Computed values

Calculations on AlInGa2O6 (P31) with vdW-DF2 (remark: doubtful: it includes the strain energy of another functional's geometry) yield a mixing energy relative to InGaO₃ and AlGaO₃ in the P61 structure of 23.45 meV/atom.